At the optB88-vdW level, the niobium titanium oxide NbTi3O8 in Cmmm shows a density of states within about 0.4 eV of the Fermi energy of 0.363 states/eV per atom.
At the r2SCAN level, a neutral Ge interstitial in Hf2Ge in I4/mcm (24-atom cell) shows a density of states within about 0.4 eV of the Fermi energy of 0.421 states/eV per atom.
At the PBEsol level, C3 Ge2 Si3 Sn2 in P3m1 shows a density of states within about 0.4 eV of the Fermi energy of 0.094 states/eV per atom.
At the PBE level, Ni_Hf^0 in hafnium palladium nickel germanide HfPdNi2Ge2 in P4mm (supercell of 24 atoms) shows a density of states within about 0.4 eV of the Fermi energy of 0.713 states/eV per atom.
According to GFN1-xTB (tight binding), Va_Ge^0 (site 2 of 5) in Ge5 Si4 Sn1 in Cm (supercell of 30 atoms) has a density of states within about 0.4 eV of the Fermi energy of 0.310 states/eV per atom.
According to LDA, B_C (site 3 of 6) in C6 Nb1 Si5 in P3m1 (4.17% B doping) has a density of states within about 0.4 eV of the Fermi energy of 0.169 states/eV per atom.
According to PBEsol, Nb1 S2 Se2 W1 in P3m1 has a density of states within about 0.4 eV of the Fermi energy of 0.384 states/eV per atom.
At the r2SCAN+rVV10 level, Va_N^0 (next to 1 Nb and 5 Zr) in zirconium niobium nitride Zr3NbN4 in Cmmm (supercell of 32 atoms) shows a density of states within about 0.4 eV of the Fermi energy of 0.344 states/eV per atom.
According to optB88-vdW, Br_Se in Hf1 Se2 Te2 Ti1 in P2/m (sublattice concentration 1/8) has a density of states within about 0.4 eV of the Fermi energy of 0.334 states/eV per atom.
According to PBE, Ni substituting for Mg in MgIrAl2 in Fm-3m (1 in 8) has a density of states within about 0.4 eV of the Fermi energy of 0.314 states/eV per atom.
At the WC level, N_O (next to 2 Nb) in barium ruthenium niobium oxide Ba2RuNbO6 in P4/mmm (16.7% N doping) shows a density of states within about 0.4 eV of the Fermi energy of 0.400 states/eV per atom and an electron spin polarization in an energy window around E_F of -2.35 %.
According to PBEsol, the lanthanum ruthenium indium silicide La2Ru6InSi3 in Pmm2 has a density of states within about 0.4 eV of the Fermi energy of 0.810 states/eV per atom.
According to vdW-DF-cx, Ti2GaC MAX phase has a density of states within about 0.4 eV of the Fermi energy of 0.374 states/eV per atom.
At the LDA level, the ruthenium iridium oxide RuIrO4 in P-421m shows a density of states within about 0.4 eV of the Fermi energy of 0.461 states/eV per atom.
According to PBE, Hf4C3N in R-3m (under -0.5% of biaxial strain in the (0001) plane ({111} on the underlying cubic axes)) has a density of states within about 0.4 eV of the Fermi energy of 0.154 states/eV per atom.
According to WC, Ge_B in Al1 B1 Sb2 in R3m (sublattice concentration 1/7) has a density of states within about 0.4 eV of the Fermi energy of 0.127 states/eV per atom.